{"formula": "B3 aluminum arsenide", "xc": "PBE+D3(BJ)", "effective mass of electrons [m₀]": 0.31, "observed": "electron mass = 0.71 m_e (low temperature)"}
{"formula": "Al2NP", "sg": "P-4m2, No. 115", "xc": "PET-OMAD-S (machine-learned potential)", "elastic stiffness coefficient c44 [GPa]": 78.44, "Poisson's ratio (Voigt–Reuss–Hill average)": 0.272, "Vickers hardness predicted by an empirical model [GPa]": 9.985, "polycrystalline P-wave velocity [km s⁻¹]": 8.715, "transverse sound velocity vt of the polycrystalline aggregate [km s⁻¹]": 4.878, "θD from elastic constants [K]": 658.7}